Simulation summary

- [HfF4(H2O)2] (solvent: water), octahedral, singlet: B3LYP-D4/C-PCM with no outer waters shortest bond length from Hf to F 1.970 Å, longest bond length from Hf to F 1.990 Å, bond length from Hf to water 2.272 Å